First-principles data

Task: estimate the GFN1-xTB (tight binding) result for ZrSi₅N₈ in I-4.
Answer: mean electron effective mass 4.13 m_e

Task: estimate the rev-vdW-DF2 result for Al₂GaAs₃ in Imm2 (+2% equibiaxial strain in (001)).
Answer: mean electron effective mass 0.08 m_e

Q: What does DFT-LDA give for PbGeO₂ in Pnma (constrained to the CdGeO₂ lattice)?
A: The mean electron effective mass is 0.40 m_e.

Task: estimate the PBE+D3(BJ) result for GaInS₂ in P-6m2.
Answer: mean electron effective mass 0.17 m_e

Task: estimate the DFT (PBE) result for tetragonal magnesium hydride (under an applied pressure of 16 GPa).
Answer: mean electron effective mass 0.62 m_e

Q: What does MS2 give for manganese gallate in Fd-3m?
A: The mean electron effective mass is 0.25 m_e.

Task: estimate the DFT (PBE) result for Zn₆Cd₂S₅Se₃ in P3m1 (+0.5% equibiaxial strain in (11-20)).
Answer: mean electron effective mass 0.13 m_e

Q: What does PBE+D3(BJ) give for PtTiS₄ in P2/m (remark: doubtful: the gap is so narrow that the bands may be inverted)?
A: The mean electron effective mass is 0.38 m_e.

Q: What does DFT (PBE) give for SnTiSr₂O₆ in P4/mmm?
A: The mean electron effective mass is 0.40 m_e.

Task: estimate the DFT-LDA result for Zr₂BiLiO₆ in C2/m (remark: doubtful).
Answer: mean electron effective mass 0.74 m_e

Task: estimate the revPBE result for diindium pentatelluride in I4/m (remark: doubtful).
Answer: mean electron effective mass 0.32 m_e

Q: What does DFT (PBEsol) give for Nb₂ZnCdS₇ in C2 (remark: doubtful)?
A: The mean electron effective mass is 1.23 m_e.

Task: estimate the GFN1-xTB (tight binding) result for MoWSe₄ in P-6m2 (+1% equibiaxial strain in (0001)).
Answer: mean electron effective mass 0.99 m_e

Q: What does PBE+D3(BJ) give for Mg2SnSiN4 in I-4?
A: The mean electron effective mass is 0.26 m_e.

Q: What does PBE+D3(BJ) give for HfGeTi₂O₈ in Pmm2 (under +0.75% shear between [010] and [001])?
A: The mean electron effective mass is 0.56 m_e.

Experiment gives AlSb (F-43m) an electron mass of 0.3 m_e (mean value).
Q: What does GLLB-SC give for wurtzite AlSb in P63mc (remark: doubtful)?
A: The mean electron effective mass is 0.17 m_e.